First-principles data

Calculations on C on Si's site next to interstitial C in diamond cubic Si (Fd-3m) (charge 0, spin 1, about D2d symmetry, nucleus: Si with 4 Si at 2.35 to 2.36 Å, 7.22 Å from the atom with the most spin, mean of 8 alike) with PBEsol on HSE06 geometries yield a net spin on the atom (in its Voronoi cell) of 0.010 electrons.